We ran r2SCAN ΔSCF on r2SCAN+rVV10 geometries on a C atom (bonded to 3 H and N; C-N 1.45 Å; one of 2 alike) of intact adsorbed SiH(NMe2)3 on bare AlN (10-10) substrate (coverage 1.08 per nm²) (remark: its lab check passed, but had no case like this; at best metastable, as a reacted form is lower) and found that its core-level C 1s binding energy (from the vacuum level of the adsorbate-free surface, calibrated to one measured line) is 292.46 eV.

When a C atom (in CH3; bonded to 3 H, and to O of the surface) of reacted CH2 (turned into CH3 (with H from the slab, on O)) on amorphous Al2O3 with a surface OH density of 7.2 nm⁻² (coverage 0.90 per nm²) is calculated with r2SCAN ΔSCF on r2SCAN+rVV10 geometries (remark: one small patch, and a learned potential made the glass; the surface is metastable, as it has a lower form; other products may be lower), the core-level C 1s binding energy (from the vacuum level of the adsorbate-free surface, calibrated to one measured line) is 291.71 eV.

When a C atom (bonded to 2 H and C, and to Ru of the surface; one of 2 alike) of intact adsorbed C2H4 on (2×2)-O_hcp/Ru(0001) at θ_O = 0.25 (coverage 0.99 per nm²) is calculated with RPBE ΔSCF on r2SCAN+rVV10 geometries, the core-level C 1s binding energy (from the Fermi level, calibrated to one measured line) is 283.54 eV.

We ran PBEsol ΔSCF on r2SCAN+rVV10 geometries on a C atom (bonded to 2 H, C and S) of intact adsorbed EtSH on bare Mo(110) (coverage 0.89 per nm²) (remark: its lab check passed, but had no case like this; at best metastable, as a reacted form is lower) and found that its core-level C 1s binding energy (from the Fermi level, calibrated to one measured line) is 285.14 eV.

When a C atom (in C4H9S; bonded to 2 H, C and S) of reacted BuSH (split into C4H9S (on Zr) and H (on O)) on hydroxylated monoclinic ZrO2(-111), with 4.5 bridging OH per nm² (coverage 0.75 per nm²) is calculated with PBEsol ΔSCF on r2SCAN+rVV10 geometries (remark: its lab check passed, but had no case like this; other products may be lower), the core-level C 1s binding energy (from the vacuum level of the adsorbate-free surface, calibrated to one measured line) is 289.39 eV.

When a C atom (bonded to 2 H, C and Zn; one of 2 alike) of intact adsorbed ZnEt2 on β-Si3N4(0001) termination carrying 6.0 NH2 + 6.0 NH per nm² (coverage 0.67 per nm²) is calculated with r2SCAN ΔSCF on r2SCAN+rVV10 geometries (remark: its lab check passed, but had no case like this), the core-level C 1s binding energy (from the vacuum level of the adsorbate-free surface, calibrated to one measured line) is 287.23 eV.

When a C atom (in a molecule with no bond to the surface; bonded to 3 H and C) of intact adsorbed BuPO3H2 on amorphous SiO2 with a surface OH density of 4.1 nm⁻² (coverage 0.69 per nm²) is calculated with HSE06 ΔSCF on r2SCAN+rVV10 geometries (remark: its lab check passed, but had no case like this; one small patch, and a learned potential made the glass; the surface is metastable, as it has a lower form), the core-level C 1s binding energy (from the vacuum level of the adsorbate-free surface, calibrated to one measured line) is 289.78 eV.

When a C atom (in C8H10O2Ru; bonded to 2 H, C and Ru; one of 2 alike) of reacted tricarbonyl(2,3-dimethylbutadiene)ruthenium (split into C8H10O2Ru (on W) and CO (on W)) on bare W(110) surface (coverage 0.88 per nm²) is calculated with RPBE ΔSCF on r2SCAN+rVV10 geometries (remark: its lab check passed, but had no case like this; other products may be lower; a charge-transfer final state, so the main line may lie higher), the core-level C 1s binding energy (from the Fermi level, calibrated to one measured line) is 283.77 eV.

When a C atom (bonded to H and 2 C; one of 5 alike) of intact adsorbed benzaldehyde on amorphous HfO2 with a surface OH density of 6.7 nm⁻² (coverage 0.84 per nm²) is calculated with PBEsol ΔSCF on r2SCAN+rVV10 geometries (remark: its lab check passed, but had no case like this; one small patch, and a learned potential made the glass; less sure, as electrons probably drifted into a level that the hole pulls down), the core-level C 1s binding energy (from the vacuum level of the adsorbate-free surface, calibrated to one measured line) is 289.98 eV.

We ran HSE06 ΔSCF on r2SCAN+rVV10 geometries on a C atom (in C3H9Si; bonded to 3 H and Si; one of 3 alike) of the adsorbed product of the step SiMe3(NMe2) → SiMe3* + NMe2* on bare Ge(100), with buckled dimers (p(2×2)) (coverage 0.78 per nm²) (remark: its lab check passed, but had no case like this; the product may have lower forms) and found that its core-level C 1s binding energy (from the vacuum level of the adsorbate-free surface, calibrated to one measured line) is 288.77 eV.

When a C atom (bonded to 3 F and C; C-F 1.33 to 1.39 Å, C-C 1.51 Å) of intact adsorbed hexafluoroacetylacetone (enol) on pristine am-InGaZnO4 surface (coverage 0.86 per nm²) is calculated with HSE06 ΔSCF on r2SCAN+rVV10 geometries (remark: its lab check passed, but had no case like this; one small patch, and a learned potential made the glass; at best metastable, as a reacted form is lower; a bond of the surface opens), the core-level C 1s binding energy (from the vacuum level of the adsorbate-free surface, calibrated to one measured line) is 298.53 eV.

When a C atom (in C4MoO4; bonded to O and Mo, and to 3 Rh of the surface) of reacted Mo(CO)6 (split into C4MoO4 (on Rh) and 2 × CO (on Rh)) on bare Rh(111) surface (coverage 1.01 per nm²) is calculated with RPBE ΔSCF on r2SCAN+rVV10 geometries (remark: its lab check passed, but had no case like this; other products may be lower), the core-level C 1s binding energy (from the Fermi level, calibrated to one measured line) is 285.26 eV.

We ran r2SCAN ΔSCF on r2SCAN+rVV10 geometries on a C atom (bonded to O and 2 C) of intact adsorbed hexafluoroacetylacetone (enol) on bare TiN(100) (coverage 0.86 per nm²) (remark: its lab check passed, but had no case like this; at best metastable, as a reacted form is lower) and found that its core-level C 1s binding energy (from the Fermi level, calibrated to one measured line) is 286.35 eV.

When a C atom (bonded to H and 2 C, and to Ir of the surface; C-C 1.43 to 1.48 Å, C-surface Ir 2.28 Å) of intact adsorbed CpH on bare Ir(111) (coverage 0.98 per nm²) is calculated with PBEsol ΔSCF on r2SCAN+rVV10 geometries (remark: its lab check passed, but had no case like this), the core-level C 1s binding energy (from the Fermi level, calibrated to one measured line) is 284.27 eV.

When a C atom (bonded to 3 H and O; one of 4 alike) of gaseous tetramethoxotin (Sn(OMe)4) (isolated molecule) is calculated with r2SCAN ΔSCF on r2SCAN+rVV10 geometries, the core-level C 1s binding energy (from the vacuum level, calibrated to one measured line) is 292.08 eV, the core-level C 1s binding-energy shift (relative to C bonded to 4 H in gaseous CH4) is 1.24 eV, the initial-state part of the C 1s shift (relative to C bonded to 4 H in gaseous CH4) is 1.78 eV and the final-state (screening) part of the C 1s shift (relative to C bonded to 4 H in gaseous CH4) is -0.54 eV.

We ran HSE06 ΔSCF on r2SCAN+rVV10 geometries on a C atom (bonded to H and 2 C; one of 5 alike) of intact adsorbed aniline on hydroxylated wurtzite ZnO(0001), with 5.6 bridging OH per nm² (coverage 0.92 per nm²) (remark: the slab has an unscreened polarization field; the slab's own field lowers the top's lines by roughly 0.2 eV against the substrate's; a bond of the surface opens) and found that its core-level C 1s binding energy (from the vacuum level of the adsorbate-free surface, calibrated to one measured line) is 288.54 eV.

We ran PBEsol ΔSCF on r2SCAN+rVV10 geometries on a C atom (bonded to 3 H and O) of intact adsorbed MeOH on bare C54-TiSi2(001) (coverage 0.64 per nm²) (remark: its lab check passed, but had no case like this; the thin slab distorts; the surface is metastable, as it has a lower form) and found that its core-level C 1s binding energy (from the Fermi level, calibrated to one measured line) is 287.20 eV.

When a C atom (in C5H8O2; bonded to O and 2 C) of reacted acetylacetone (enol) (inserted into a surface Ge-Si bond) on Si0.5Ge0.5(100) with Si–OH and Ge–H on every dimer, alternating sides along the dimer row (coverage 0.82 per nm²) is calculated with r2SCAN ΔSCF on r2SCAN+rVV10 geometries (remark: one random arrangement of the alloy; other products may be lower; less sure, as electrons probably drifted into a level that the hole pulls down), the core-level C 1s binding energy (from the vacuum level of the adsorbate-free surface, calibrated to one measured line) is 290.65 eV.

We ran PBEsol ΔSCF on r2SCAN+rVV10 geometries on a C atom (in C11H22HfN3; bonded to 2 C and Hf, and to Al and Ru of the surface) of reacted HfCp(NMe2)3 (split into C11H22HfN3 (on Al and Ru) and H (on Ru)) on bare RuAl (110) substrate (coverage 1.00 per nm²) (remark: its lab check passed, but had no case like this; other products may be lower) and found that its core-level C 1s binding energy (from the Fermi level, calibrated to one measured line) is 283.98 eV.